Calculated properties

Crystal & Space group & Functional & Calculated energy gap [eV] \\
\hline
CeV4O12 & No. 125 & HSE06 & 3.02 \\